At the LDA level, a neutral vacancy on the zirconium sublattice in ZrNi<sub>4</sub>P<sub>2</sub> in P4<sub>2</sub>/mnm, No. 136 (28 atoms per supercell) shows a DOS within ~0.4 eV of E<sub>F</sub> of 0.697 states/eV per atom.